First-principles data

| Formula | Space group | Theory | Remark | Magnetic moment [μB per atom] |
|---|---|---|---|---|
| triclinic Ge3MoN4 | P-1, triclinic | r2SCAN+rVV10 | - | 0.0 |
| orthorhombic Cr3BO6 | Pnma, orthorhombic | r2SCAN+U | the magnetic order is undecided | 0.0 |
| cubic Mo2Ba3As4 | F-43m, cubic | r2SCAN | - | 0.0 |
| tetragonal Sn5In3Li3 | P-42m, tetragonal | r2SCAN+rVV10 | - | 0.0 |